Calculated properties

Task: estimate the rev-vdW-DF2 result for CH3CH(CH3)OH adsorbed on Ru(0001) precovered with 5.9 Cl per nm² (1.02 nm² cell) (remark: this method missed its lab check on clean surfaces).
Answer: binding energy to the surface (negative if bound) -0.97 eV and ΔΔE_ads vs. clean surface (positive = weaker binding) -0.06 eV

Task: estimate the rev-vdW-DF2 result for the Ta(CH3)3Cl adsorbate on the Al termination of Al3Ta(110) with an existing C2H5 adlayer (2.9 C2H5 nm⁻²) (1.4 nm² cell) (remark: this method missed its lab check on clean surfaces).
Answer: formation energy ΔEf with respect to solid tantalum and gaseous CH4, HCl and H2 0.35 eV and ΔΔE_ads vs. clean surface (positive = weaker binding) 0.23 eV

Q: What does ωB97X-D3(BJ) give for the prereaction complex for gas-phase formation of Ta(OH)2Br3 and HBr from Ta(OH)Br4 and H2O by protonolysis (singlet)?
A: The scissile Ta–Br bond distance is 2.49 Å, the MBO(Ta–Br) for the bond broken during the reaction is 1.04, the scissile H–O bond distance is 0.97 Å, the MBO(H–O) for the bond broken during the reaction is 0.94, the d(Ta–O) for the bond formed by the reaction is 2.29 Å and the MBO of the Ta–O bond that forms in the reaction is 0.41.

Task: estimate the PBEsol ΔSCF on r²SCAN+rVV10 geometries result for an N atom (bonded to 2 C and Si, and to Hf of the surface) of intact adsorbed SiMe3(NMe2) on clean (001)-oriented monoclinic HfO2 surface (coverage 0.95 per nm²) (remark: its lab check passed, but had no case like this; the surface is metastable, as it has a lower form; a bond of the surface opens).
Answer: BE(N 1s) relative to E_vac of the surface prior to adsorption (single-line experimental calibration) 405.11 eV

Q: What does r²SCAN+rVV10 give for the etch step (*O)3SiF + H2O(g) → (*O)2SiF(OH) + *OH (H2O breaking the Si-O back bond; once the site has reacted with 1 HF) on α-quartz SiO2(0001), fully dehydroxylated, Si–O–Si bridged (1.44 nm² cell) (remark: charges from the smooth valence density)?
A: The QTAIM charge of the reacting Si atom in the transition state is 3.27 e and the QTAIM charge of the reacting H atom in the transition state is 0.66 e.

Task: estimate the RPBE result for Cu-for-Al substitution at the CSL interface of NiAl(110) and 3C-SiC(111) (Si-terminated) (one solute atom per 1.16 nm², matched at 10:14 surface cells, rotated by 10.9°, SiC strained by 1.4% and -0.6%) (remark: the same calculation in r2SCAN missed its lab check; an idealized interface, with no sites tried inside the SiC).
Answer: Rice-Wang change in work of separation per solute atom, solute on the NiAl fracture surface (negative if embrittling) 0.35 eV

Task: estimate the r2SCAN result for a Zn atom (bonded to 3 O and 1 H; to 5 O without the defect; 1.68 Å from the defect) at an O vacancy holding two H (charge 0; as two H on metals; the missing O was bonded to 1 Ga and 3 Zn; nearest metals Ga at 1.6 Å, Zn at 2.1 Å, Zn at 2.2 Å, Zn at 3.0 Å and Zn at 3.5 Å) in amorphous gallium-zinc oxide (1:5 Ga:Zn) (remark: not checked against measurements; a learned potential made the glass; includes a lasting rearrangement of the glass; with the core hole its sign may differ).
Answer: initial-state Zn 1s core-level binding energy shift relative to the Zn average in the defect-free film -0.05 eV and initial-state ΔBE(Zn 1s) vs. the same atom without the defect 0.01 eV

Task: estimate the r²SCAN+rVV10 result for an individual C atom on a defect-free, free-standing trigonal prismatic (1H) MoS2 monolayer (remark: r2SCAN+rVV10 missed the one such barrier measured; bonds of the sheet break open; a trap on the path costs more to leave; only between two bound sites, not for getting free).
Answer: through-sheet diffusion barrier measured from the landing position 0.64 eV